We ran DFT-r2SCAN on Au₆Al₂Ge (space group C2/m, monoclinic) and found that its ħω_p (intraband, unscreened) is 6.11 eV, its minimum unscreened plasma energy over polarizations is 4.72 eV, its localized surface plasmon resonance quality factor −ε_1/ε_2 at 633 nm is 0.87, its percentage of solar radiation absorbed by an opaque slab is 26 %, its luminous transmittance of a 10 nm thick film is 22 % and its width of the hyperbolic frequency range is 0.00 eV.
We ran r2SCAN+rVV10 on LaAsTe (space group P4/nmm) and found that its ħω_p (intraband, unscreened) is 4.68 eV, its minimum unscreened plasma energy over polarizations is 2.25 eV, its lowest plasmon frequency is 2.14 eV, its width of the transparency window above the plasmon is 0.00 eV, its percentage of solar radiation absorbed by an opaque slab is 51 % and its luminous transmittance of a 10 nm thick film is 66 %.
When Fe₃Co₃Si₂ (space group R3m, rhombohedral) is calculated with DFT-r2SCAN, the ħω_p (intraband, unscreened) is 5.26 eV, the minimum unscreened plasma energy over polarizations is 4.84 eV, the lowest plasmon frequency is 1.10 eV, the width of the transparency window above the plasmon is 0.00 eV, the percentage of solar radiation absorbed by an opaque slab is 43 % and the luminous transmittance of a 10 nm thick film is 14 %.
When ScCuB (space group Cmcm, orthorhombic) is calculated with DFT-r2SCAN, the ħω_p (intraband, unscreened) is 4.11 eV, the minimum unscreened plasma energy over polarizations is 1.93 eV, the lowest plasmon frequency is 16.50 eV, the percentage of solar radiation absorbed by an opaque slab is 52 %, the luminous transmittance of a 10 nm thick film is 26 % and the width of the hyperbolic frequency range is 0.11 eV.